DD-PBE0 on HSE06 geometries gives N on O's site next to N on O's site in anatase TiO2 [I41/amd] (charge -1, spin 1/2, about C1 symmetry) (remark: this charge is never the stable one) a combined contribution of all nitrogen atoms to the net spin magnetisation of 0.86 electrons, a combined contribution of all oxygen atoms to the net spin magnetisation of 0.17 electrons and a combined contribution of all titanium atoms to the net spin magnetisation of -0.03 electrons.

r2SCAN on HSE06 geometries predicts that the N–vacancy complex (N_O–V_O) in zirconium silicate (ZrSiO4) [I4_1/amd, no. 141] (charge +2, spin 1/2, about Cs symmetry) has a combined contribution of all nitrogen atoms to the net spin magnetisation of 0.86 electrons, a combined contribution of all oxygen atoms to the net spin magnetisation of 0.16 electrons, a combined contribution of all silicon atoms to the net spin magnetisation of 0.01 electrons and a combined contribution of all zirconium atoms to the net spin magnetisation of -0.02 electrons.